Calculated properties

Task: estimate the PET-OMat-S (machine-learned potential) result for Sn₅Ge₇ [P3] (+3.6% shear strain between [0001] and [11-20]).
Answer: E_strain 2.931 meV/atom and shearing stress 0.919 GPa

Task: estimate the DFT-PBEsol result for Zr₂Ti₂Ge₃Si₅ [C2].
Answer: DOS within ~0.4 eV of E_F 0.348 states/eV per atom

Task: estimate the DFT-PBEsol result for HgZnTe₂ [R3m] (+3% biaxial strain in the (0001) plane, other dimensions held).
Answer: E_strain 16.45 meV/atom and average in-plane stress (σ_xx + σ_yy)/2 (tensile > 0) 2.698 GPa

Task: estimate the DFT-PBE result for hexagonal La2O3 [P-3m1] (+3% uniaxial strain along [11-20], other dimensions held).
Answer: computed lowest direct band-gap energy E_dir 3.974 eV
Experimentally, La2O3 (C-form, Ia-3) has an optical gap of 5.6 eV (film, onset of strong absorption, UV absorption edge).

Q: What does HSE06+D3(BJ) give for Cs₃Rb₂Br₂I₃ [I4/mmm] (+2.4% uniaxial strain along [001])?
A: The computed bandgap is 4.7 eV.

Q: What does PET-OMAD-S (machine-learned potential) give for Hf₄ZrC₅ [R-3m] (remark: without LO-TO splitting)?
A: The highest-frequency Γ mode without LO–TO splitting is 666 cm-1.

Q: What does PBE0 give for InScN₂ [P3m1] (P3m1 order with 50% unlike pairs)?
A: The computed bandgap is 3.3 eV.

Task: estimate the DFT-PBEsol result for GeSi₃O₈ [C2] (-0.75% biaxial strain in the (001) plane).
Answer: d_max from O to its first coordination shell 1.743 angstrom

Task: estimate the DFT (LDA) result for VRuSi [F-43m].
Answer: formation energy from the elements -0.2 eV atom⁻¹

Q: What does DFT-PBE give for HfTaC2 [P2/m] (+3.6% uniaxial strain along [100], other dimensions held)?
A: The average nearest-neighbor distance ⟨d_NN⟩ is 2.283 angstrom, the d_min(Hf–first shell) is 2.304 angstrom and the d_max from Hf to its first coordination shell is 2.373 angstrom.

Q: What does HSE06@PBE give for Ge2Y2Te5 [P-3m1]?
A: The computed bandgap is 1.3 eV.

Q: What does vdW-DF-cx give for In₂SeS [P-6m2]?
A: The V/N is 28 Å3/atom.